{"formula": "BN", "sg": "F-43m", "case": "S on N's site next to a vacancy of B, charge +1, spin 1/2, about Cs symmetry, nucleus: B with 4 N at 1.54 to 1.56 Å, 1.54 Å from the atom with the most spin, mean of 2 alike", "xc": "HSE06 hybrid DFT", "remark": "may be spin-contaminated; in a test radical the isotropic part was over 25% off the all-electron value", "smallest-magnitude ¹¹B A-tensor principal component [MHz]": -12.5, "principal ¹¹B hyperfine coupling constant with the second-largest absolute value [MHz]": -20.5, "¹¹B hyperfine tensor eigenvalue of largest magnitude [MHz]": -21.8, "core spin-polarisation contribution to the ¹¹B Fermi contact term [MHz]": 1.40}